Simulation summary

[r²SCAN] AgMn4Se8 (space group F-43m): field gradient Vzz (Ag) = 0.00 ×10²¹ V/m², field gradient Vzz (Mn) = -0.70 ×10²¹ V/m², field gradient's asymmetry (Mn) = 0.00, quadrupole coupling size (Mn) = 5.57 MHz, highest NQR line (Mn) = 1.67 MHz
[r²SCAN] SrGa5 (space group I4/mmm): volume = 21.0 Å³/atom
[r²SCAN] Zn4TlP3 (space group R-3m): states at the Fermi level = 0.066 per eV per atom
[r2SCAN shifted to the HSE06 gap] Na6O(SO4)2 (space group Fm-3m): onset of direct absorption at 10 per μm = 6.52 eV, direct absorption at 589 nm = 0.00 per μm, efficiency of an ideal solar cell 0.5 μm thick by direct absorption = 0.0 %